Computed values

Calculations on a full inhibitor layer of butanethiol (bound by BuSH → C4H9S* + ½ H2) on 0.25 ML O(hcp)/Ru(0001) in the (2×2) phase (1.76 nm² surface unit cell, packing density 5.7 molecules/nm²) with r²SCAN+rVV10 yield an E_vac − E_F of 3.22 eV.

Calculations on an inhibitor layer of bis(dimethylamino)dimethylsilane (bound by SiMe2(NMe2)2 → SiC4H12N* + C2H6N*) on bare cubic-phase TaN(100) with a distortion (1.54 nm² surface unit cell, packing density 0.6 molecules/nm²) with r²SCAN+rVV10 (remark: its electronic state is in doubt) yield an E_vac − E_F of 2.60 eV.

With r²SCAN+rVV10, we obtain for an inhibitor layer of aniline (bound by aniline → C6H6N* + ½ H2) on clean Ta(110) (1.23 nm² surface unit cell, packing density 0.8 molecules/nm²) an E_vac − E_F of 4.08 eV.

With r²SCAN+rVV10, we obtain for an inhibitor layer of pyridine (bound by pyridine → pyridine*) on Ru(0001) surface covered by disordered RuO2 with 3.8 OH/nm² (Ru native-oxide model) (1.57 nm² surface unit cell, packing density 0.6 molecules/nm²) (remark: one patch of a glass that a learned potential made) an E_vac − E_F of 4.43 eV.

With r²SCAN+rVV10, we obtain for an inhibitor layer of 3-hexyne (bound by hexyne + H* → C6H11*) on TiN(111) capped by 1 ML O in the next-layer N positions, with one in three O bearing H (1.62 nm² surface unit cell, packing density 0.6 molecules/nm²) an E_vac − E_F of 3.48 eV.

Calculations on a full inhibitor layer of butanethiol (bound by BuSH → C4H9S* + ½ H2) on clean W(110) (1.48 nm² surface unit cell, packing density 6.1 molecules/nm²) with r²SCAN+rVV10 yield an E_vac − E_F of 2.52 eV.